formula	space group	functional	result
BeSiS3	I-42d	HSE06	theoretical band gap 3.66 eV
2H-LiNbSe2	P63/mmc	r2SCAN	bulk modulus 72 GPa
tetragonal P2Sr3	#122	r2SCAN, of the electrons alone, at long wavelengths	refractive index 2.847; birefringence 0.095
monoclinic CrGe2Li6Mg3O12	#6	r2SCAN+U	volume 10.8 Å³ per atom